Relaxed structures from a DFT study of these cases:
- a (111) superlattice of perovskite SrZrO3 and BaZrO3; 2 and 2 cation planes in turn, stress-free
- perovskite BaZrO3; stress-free

They can include metastable forms, forms that only their symmetry keeps from distorting, and reference structures, such as a clean host or a free molecule. Many lattices were held, and may come from another functional. Learned potentials proposed many of the starting structures, and made any amorphous part.

A crystal, started in the perovskite structure (BaSrZr2O6), loosely relaxed in PBEsol with the lattice free:
{"group": "P2_1/c", "cell": {"a": 10.114, "b": 5.859, "c": 10.119, "beta": 109.16}, "sites": [["Ba", "4e", 0.375, 0.5075, 0.1251], ["O", "4e", 0.087, 0.015, 0.3373], ["O", "4e", 0.1321, 0.7286, 0.5936], ["O", "4e", 0.1476, 0.2354, 0.6122], ["O", "4e", 0.3495, 0.7352, 0.3808], ["O", "4e", 0.3635, 0.2413, 0.3918], ["O", "4e", 0.3995, 0.5006, 0.6495], ["Sr", "4e", 0.13, 0.0186, 0.8815], ["Zr", "2b", 0.5, 0, 0], ["Zr", "2c", 0, 0, 0.5], ["Zr", "4e", 0.2447, 0.5005, 0.7474]]}

A crystal, started in the perovskite structure (BaSrZr2O6), relaxed in PBEsol with the lattice free:
{"group": "P-1", "cell": {"a": 5.847, "b": 5.847, "c": 10.096, "alpha": 73.46, "beta": 73.44, "gamma": 60.28}, "sites": [["Ba", "2i", 0.1278, 0.1229, 0.1244], ["O", "2i", 0.0879, 0.6097, 0.6075], ["O", "2i", 0.1402, 0.637, 0.1423], ["O", "2i", 0.2029, 0.0483, 0.6226], ["O", "2i", 0.3247, 0.4234, 0.8743], ["O", "2i", 0.3618, 0.8345, 0.3637], ["O", "2i", 0.3884, 0.8873, 0.8853], ["Sr", "2i", 0.3663, 0.3839, 0.3743], ["Zr", "1b", 0, 0, 0.5], ["Zr", "1e", 0.5, 0.5, 0], ["Zr", "2i", 0.2513, 0.2498, 0.7455]]}

A crystal, started in the perovskite structure (BaSrZr2O6), relaxed in r2SCAN+rVV10 with the lattice free:
{"group": "P-1", "cell": {"a": 5.87, "b": 5.87, "c": 10.125, "alpha": 73.38, "beta": 73.39, "gamma": 60.21}, "sites": [["Ba", "2i", 0.3762, 0.3732, 0.3755], ["O", "2i", 0.0812, 0.1686, 0.6267], ["O", "2i", 0.1138, 0.5826, 0.1115], ["O", "2i", 0.1417, 0.6358, 0.6381], ["O", "2i", 0.3288, 0.8658, 0.868], ["O", "2i", 0.3834, 0.8941, 0.3813], ["O", "2i", 0.4459, 0.3017, 0.8778], ["Sr", "2i", 0.119, 0.1308, 0.1256], ["Zr", "1b", 0, 0, 0.5], ["Zr", "1e", 0.5, 0.5, 0], ["Zr", "2i", 0.2497, 0.2484, 0.7546]]}

A crystal, started in the perovskite structure (BaSrZr2O6), relaxed in LDA with the lattice free:
{"group": "P-1", "cell": {"a": 5.817, "b": 10.026, "c": 10.03, "alpha": 109.23, "beta": 90.03, "gamma": 90.01}, "sites": [["Ba", "2i", 0.001, 0.6287, 0.881], ["Ba", "2i", 0.496, 0.8774, 0.1293], ["O", "2i", 0.0507, 0.1293, 0.8772], ["O", "2i", 0.078, 0.6311, 0.3831], ["O", "2i", 0.2216, 0.9099, 0.3708], ["O", "2i", 0.2307, 0.1194, 0.1528], ["O", "2i", 0.2395, 0.6102, 0.6483], ["O", "2i", 0.2438, 0.3928, 0.8619], ["O", "2i", 0.2577, 0.6407, 0.1215], ["O", "2i", 0.2641, 0.3611, 0.4035], ["O", "2i", 0.2666, 0.8707, 0.8962], ["O", "2i", 0.2762, 0.1602, 0.6118], ["O", "2i", 0.4184, 0.881, 0.6285], ["O", "2i", 0.4524, 0.3756, 0.1277], ["Sr", "2i", 0.0101, 0.1349, 0.3826], ["Sr", "2i", 0.4922, 0.3861, 0.6345], ["Zr", "1a", 0, 0, 0], ["Zr", "1e", 0.5, 0.5, 0], ["Zr", "1f", 0.5, 0, 0.5], ["Zr", "1g", 0, 0.5, 0.5], ["Zr", "2i", 0.0012, 0.2478, 0.744], ["Zr", "2i", 0.4973, 0.7515, 0.746]]}
